First-principles data

r²SCAN+rVV10 predicts that the etch step (*Ge)2SiCl2 + HCl(g) → (*Ge)SiCl3 + *GeH (HCl breaking the Si-Ge back bond; once the site has reacted with 1 Cl2) on Si$_{0.5}$Ge$_{0.5}$(100)-(2×1):Cl (one Cl per dimer atom) (fourfold-coordinated Si, initially 2.03/2.09 Å from its Cl neighbors and 2.37/2.43 Å from its Ge neighbors, 2.37 Å bond dissociates, 1.22 nm² simulation cell) (remark: includes the strain of a crowded layer; one random arrangement of the alloy; other bonds change too) has an outward supercell dipole with surface-bound products minus that of the starting surface of 0.08 e Å.